Calculated properties

We ran DFT (LDA) on Sc3In2N5 [Immm] and found that its longest distance from N to its first shell of neighbours is 2.300 Å.
When Al2AsP [P3m1] (P3m1 order with 33% unlike pairs) is calculated with PBEsol0 (remark: doubtful: it includes the strain energy of another functional's geometry), the energy relative to the P3m1 order with 17% unlike pairs is 0.013 meV/atom.
When a two-dimensional (2D) nanosheet of Bi4S3Te3 is calculated with DFT-HSE06 (remark: doubtful), the electron affinity is 4.15 eV.
We ran PET-OMat-S (machine-learned potential) on Cu2PbGeSe4 [I-4] and found that its lowest optical phonon at the zone centre (negative if imaginary) is 25.55 cm⁻¹.
We ran PET-OMat-S+D3(BJ) (machine-learned potential) on Hf3S5Se [P3m1] and found that its formation energy is -1.64 eV per atom.
When MgCd2ZnS4 [P3m1] is calculated with DFT-r2SCAN, the calculated band gap is 2.21 eV.
When a two-dimensional (2D) nanosheet of Zr4S5Se3 is calculated with DFT-HSE06, the ionization potential is 6.44 eV.
When IrIn2 [Fddd] (+1.6% biaxial strain in the (010) plane) is calculated with DFT-PBE, the longest distance from Ir to its first shell of neighbours is 2.892 Å and the strain normal to the (010) plane is -1.453 %.